Calculated properties

Calculations on Ti8In4BN3 in P-3m1 with r2SCAN yield a Ti 3d orbital occupancy per atom of 2.7, an occupied Ti 3d band center relative to the Fermi level of -2.27 eV, an In 5s orbital occupancy per atom of 1.2, an occupied In 5s band center relative to the Fermi level of -5.74 eV, an In 5p orbital occupancy per atom of 2.3 and an occupied In 5p band center relative to the Fermi level of -3.07 eV.

Calculations on Rb2Li2NpSe4 in C2/m with r²SCAN+rVV10 yield an electron mass parallel to the b-axis of 2.4 m_0 and an electron effective mass at 5° from the normal to the bc plane of 44 m_0.

Calculations on PdC4N2H6Br2 in No. 14 with r²SCAN+rVV10 yield a me* at 8° from [101] of 20 m_0 and an electron mass parallel to the b-axis of 50 m_0.

With r2SCAN, we obtain for Ca2AuGeSi2 in No. 69 a real part of the relative permittivity at 633 nm of 16 and an imaginary dielectric function ε2(633 nm) of 15.

Calculations on Cs2CeScSe4 in No. 164 with r²SCAN+rVV10 yield a 300 K effective density of valence-band states NV of 9.3e+20 cm^-3, a valence-band separation Ev1 − Ev2 within the VBM spin channel of 1.55 eV and a separation of the valence-band edges of the two spin channels of 1.52 eV.

Calculations on CaMnO2Cl in C2/m with r²SCAN+U yield a dNN(Mn–O) of 1.87 Å, a dNN(Ca–O) of 2.29 Å and a dNN(Ca–Cl) of 2.84 Å.

With r2SCAN, we obtain for Li4Yb3Ge2N6 in No. 12 a Ge 4p orbital occupancy per atom of 1.2, an occupied Ge 4p band center relative to the Fermi level of -6.40 eV, a N 2p orbital occupancy per atom of 4.3 and an occupied N 2p band center relative to the Fermi level of -4.78 eV.

Calculations on Ag3Au in No. 47 with r2SCAN yield a formation enthalpy of -0.1 eV per atom.

Calculations on La8RuSn2 in No. 12 with r2SCAN yield an average volume per atom of 31 Å³/atom.

With r2SCAN, we obtain for Mg2Ir3Sn in No. 166 a saturation magnetic polarisation Js of 0.086 T and a spin polarization P at the Fermi energy of -15 %.

Calculations on Hf3MnIr2 in Cmmm with r2SCAN yield a reflectance at a wavelength of 450 nm of 51 %, a reflectance at a wavelength of 550 nm of 52 %, a reflectance at a wavelength of 633 nm of 51 % and a reflectance at a wavelength of 650 nm of 51 %.

With r2SCAN, we obtain for Zn2In2F7 in No. 12 (remark: metallic, and in good metals electrons carry most of the heat) a Pugh's ductility index (B/G) of 2.95, a longitudinal sound velocity vL of 4.14 km s⁻¹, a transverse elastic wave velocity vt of 2.00 km s⁻¹, a mean acoustic wave velocity of 2.25 km s⁻¹, a TD of 281 K and a minimum phonon thermal conductivity of 0.80 W/m·K.

Calculations on Ca6AlSb2 in P-62m with r²SCAN+rVV10 yield a Ca-3d N(EF) per eV per Ca atom of 0.34, an Al-3p N(EF) per eV per Al atom of 0.12, a Sb-5s N(EF) per eV per Sb atom of 0.004 and a Sb-5p N(EF) per eV per Sb atom of 0.047.

With r2SCAN, we obtain for SmPd2Ge2 in No. 139 an elastic shear modulus of 43.7 GPa, a Young's modulus E of 117 GPa, a Poisson's ratio ν of 0.34, a D_calc of 9.10 g/cm^3, a hydrostatic bulk modulus of 121 GPa and a universal anisotropy index A^U of 0.36.

With r²SCAN+rVV10, we obtain for SrLaCuSe3 in No. 63 a C11 of 108 GPa, a C12 of 34.7 GPa, a C13 of 21.6 GPa, a C22 of 65.5 GPa, a C23 of 33.2 GPa and a C33 of 89.7 GPa.

Calculations on ordered spinel Li2NiGe3O8 with r²SCAN+U yield a CBM effective mass of 0.41 m_0.

With r2SCAN, we obtain for RuOF in P21/c an average volume per atom of 11 Å³/atom.

With r2SCAN, we obtain for 3R-calcium disilicide in No. 166 a DOS(EF) of 0.22 per eV per atom.

Calculations on GaCrAsO6 in No. 102 with r²SCAN+U yield a D_calc of 5.71 g/cm^3.

Calculations on Y2Pt4InAl3 in P-4m2 with r2SCAN yield an interband imaginary permittivity ε″ at 3 eV of 8.2 and an interband imaginary permittivity ε″ at 5 eV of 7.8.

Calculations on NaPu(HF2)2F2 in No. 14 with HSE06 yield a calculated lowest direct bandgap of 3.83 eV.

With r2SCAN, we obtain for Na5NbO5 in No. 15 an average Na Bader charge of 0.86 e, an average Nb Bader charge of 2.71 e and an average O Bader charge of -1.40 e.

With r2SCAN, we obtain for CsNaCeCl6 in P-31c a r2SCAN band gap without spin-orbit coupling of 1.98 eV.

Calculations on LaPd2GaSi in No. 129 with r2SCAN yield a width of the energy range where the principal components of Re ε differ in sign of 0.00 eV and a mean imaginary part of the interband dielectric function from 800 to 2500 nm of 33.

With r2SCAN, we obtain for the 151Eu Mössbauer resonance in EuZn in No. 221 a europium isomer shift referenced to EuF3 of -5.9 mm/s, a Eu quadrupole interaction eQV_zz of -2.69 mm/s, an electric field gradient (EFG) Vzz at europium nuclei of -2.14 ×10²¹ V/m² and an electric field gradient asymmetry η at the europium nucleus of 0.00.

Calculations on Ba2Co2As2N in No. 2 with r2SCAN yield a C11 of 112 GPa, a C12 of 25.5 GPa, a C13 of 37.2 GPa, a C22 of 134 GPa, a C23 of 31.0 GPa and a C33 of 81.7 GPa.

Calculations on Nd3Ni6Ga2 in Im-3m with r2SCAN (remark: metallic, and in good metals electrons carry most of the heat) yield a Pugh's ductility index (B/G) of 2.19, a longitudinal sound velocity vL of 4.32 km s⁻¹, a transverse elastic wave velocity vt of 2.30 km s⁻¹, a mean acoustic wave velocity of 2.57 km s⁻¹, a TD of 300 K and a minimum phonon thermal conductivity of 0.76 W/m·K.

Calculations on Pd2Ag2Ga7 in C2/m with r2SCAN yield a formation enthalpy of -0.2 eV per atom.

Calculations on LiCrV2O7 in No. 5 with r²SCAN+U yield a me* at 12° from [10−1] of 1.0 m_0, a me* at 9° from [101] of 6.2 m_0 and an electron mass parallel to the b-axis of 8.2 m_0.

Calculations on LaPdAl in Pnma with r2SCAN yield a CIELAB lightness of 78, a colour parameter a* of -1, a b* value of 2 and a chroma C* of 2.

Calculations on La3Ni2Rh4 in No. 2 with r2SCAN yield a La 5d orbital occupancy per atom of 2.3, an occupied La 5d band center relative to the Fermi level of -2.78 eV, a La 4f orbital occupancy per atom of 0.3, an occupied La 4f band center relative to the Fermi level of -1.94 eV, a Ni 3d orbital occupancy per atom of 8.8 and an occupied Ni 3d band center relative to the Fermi level of -1.69 eV.

Calculations on α-boron suboxide with r2SCAN yield a B 2p orbital occupancy per atom of 2.1, an occupied B 2p band centre relative to the VBM of -4.58 eV, an O 2p orbital occupancy per atom of 4.6 and an occupied O 2p band centre relative to the VBM of -7.15 eV.